Calculated properties

r2SCAN+rVV10 gives monoclinic Ag₈Cu₈Zn₈Sn₇IrSe₃₂ (C2) a density of 5.89 g/cm³, an energy above competing phases of 57 meV/atom, a cohesive energy of 3.36 eV/atom and a states at Fermi level of 0.04 per eV per atom. r2SCAN meta-GGA predicts that hexagonal Hf₅Sn₃B (P6₃/mcm) has a density of 11.80 g/cm³, an energy above competing phases of -50 meV/atom, a cohesive energy of 5.90 eV/atom and a states at Fermi level of 0.50 per eV per atom. r2SCAN meta-GGA predicts that tetragonal Fe₅Al₂Ge (I4/mmm) has a density of 6.74 g/cm³, an energy above competing phases of 50 meV/atom, a cohesive energy of 4.43 eV/atom and a states at Fermi level of 0.55 per eV per atom. r2SCAN meta-GGA predicts that Ca7Sc16RhSe32 (C2/m) has a density of 4.31 g/cm³, an energy above competing phases of 43 meV/atom and a cohesive energy of 4.91 eV/atom. optB86b-vdW gives orthorhombic InGaS₃ (Cmc2₁) a density of 4.14 g/cm³ and an energy above competing phases of -8 meV/atom. optB86b-vdW gives monoclinic MnSbSe₄ (C2/m) a density of 5.78 g/cm³, an energy above competing phases of 38 meV/atom and a states at Fermi level of 0.21 per eV per atom. r2SCAN meta-GGA gives MnFe3Ni6 (P21/m) a density of 8.50 g/cm³, an energy above competing phases of 25 meV/atom, a cohesive energy of 4.64 eV/atom and a states at Fermi level of 0.53 per eV per atom. r2SCAN meta-GGA predicts that tetragonal Sc₈WIn₂₃ (P4/mmm) has a density of 7.45 g/cm³, an energy above competing phases of 54 meV/atom, a cohesive energy of 3.32 eV/atom and a states at Fermi level of 0.47 per eV per atom. r2SCAN meta-GGA predicts that triclinic KCdGeAs₂ (P-1) has a density of 4.64 g/cm³, an energy above competing phases of -20 meV/atom and a cohesive energy of 2.71 eV/atom. r2SCAN meta-GGA gives RuBe2 (P63/mmc) a density of 6.97 g/cm³, an energy above competing phases of 91 meV/atom, a cohesive energy of 4.97 eV/atom and a states at Fermi level of 0.61 per eV per atom. r2SCAN meta-GGA predicts that tetragonal LiMg₆Cu (I4/mmm) has a density of 2.30 g/cm³, an energy above competing phases of 21 meV/atom and a states at Fermi level of 0.28 per eV per atom. r2SCAN+rVV10 gives Na2MgSiO4 (Pc) a density of 2.71 g/cm³, an energy above competing phases of -2 meV/atom and a cohesive energy of 5.23 eV/atom. r2SCAN meta-GGA predicts that monoclinic Cu₂NiSnO₄ (P2/m) has a density of 6.31 g/cm³, an energy above competing phases of 21 meV/atom and a cohesive energy of 4.52 eV/atom. r2SCAN+D4 gives monoclinic GeAs a density of 5.14 g/cm³ and an energy above competing phases of -12 meV/atom. When GeAs (C2/m) is measured, the density is 5.37 g/cm³ (SiAs type, directly measured density). r2SCAN meta-GGA gives rhombohedral Ba₃As₂O₆ (R-3m) a density of 5.45 g/cm³ and a cohesive energy of 5.06 eV/atom. r2SCAN meta-GGA predicts that orthorhombic YBiRu₂O₇ (Imma) has a density of 7.56 g/cm³, an energy above competing phases of 7 meV/atom and a cohesive energy of 5.37 eV/atom. r2SCAN meta-GGA gives calcite-type GaBO₃ a density of 4.98 g/cm³ and a cohesive energy of 5.85 eV/atom. r2SCAN+rVV10 predicts that 1T-PtS₂ (P-3m1) has a density of 7.68 g/cm³, an energy above competing phases of -100 meV/atom and a cohesive energy of 4.51 eV/atom. Experiment gives PtS2 (P-3m1) a density of 7.66 g/cm³ (298 K) and a cohesive energy of 4.25 eV per atom (heats of formation). r2SCAN+rVV10 predicts that rhombohedral Li₃YS₃ (R-3) has a density of 2.56 g/cm³, an energy above competing phases of 27 meV/atom and a cohesive energy of 4.47 eV/atom. r2SCAN+rVV10 gives Sc2Ti3O9 (C2/m) a density of 3.89 g/cm³, an energy above competing phases of 231 meV/atom and a cohesive energy of 6.83 eV/atom. r2SCAN meta-GGA gives FeCo6 (R-3) a density of 8.88 g/cm³, an energy above competing phases of 63 meV/atom, a cohesive energy of 4.72 eV/atom and a states at Fermi level of 0.73 per eV per atom. r2SCAN+rVV10 gives K2Pb2Te3 (C2/c) a density of 5.36 g/cm³, an energy above competing phases of 19 meV/atom and a cohesive energy of 3.01 eV/atom. r2SCAN meta-GGA gives orthorhombic GdCu₃Al₂ (Cmmm) a density of 7.02 g/cm³, an energy above competing phases of -9 meV/atom, a cohesive energy of 4.24 eV/atom and a states at Fermi level of 0.39 per eV per atom. r2SCAN meta-GGA gives tetragonal Pd₅InAs (P4/mmm) a density of 10.60 g/cm³, an energy above competing phases of -43 meV/atom, a cohesive energy of 4.21 eV/atom and a states at Fermi level of 0.15 per eV per atom.